Computed values

## a shorted capacitor of wurtzite Al0.67Sc0.33N (0001) on Pt(111) and under Nb-ended NbN(111), 8 cation planes thick, ordered alloy with zigzag chains of the rarer cation, fcc Pt and rock-salt NbN strained to fit the film, abrupt single-domain model, polarized away from the top interface, at the interface that the polarization points away from
r²SCAN+rVV10 results
remark: not checked against measurements; the top electrode is strained by up to 5.0%
areal number density of film N to electrode Nb contacts: 10.9 per nm²
shortest N(film)–Nb(electrode) distance: 2.04 Å
average N(film)–Nb(electrode) contact distance: 2.11 Å
areal number density of film Al to electrode Nb contacts: 21.7 per nm²
shortest Al(film)–Nb(electrode) distance: 3.14 Å
average Al(film)–Nb(electrode) contact distance: 3.25 Å